Q: What does HSE give for a defect pair of substitutional Be on the B site and substitutional Si on the B site (Be$_{B}$–Si$_{B}$) in hexagonal BN (at the measured lattice, charge +1, spin 1/2, about C1 symmetry)?
A: The net spin on all the B atoms is -0.06 electrons, the net spin on all the Be atoms is 0.00 electrons, the net spin on all the N atoms is 1.06 electrons and the net spin on all the Si atoms is 0.00 electrons.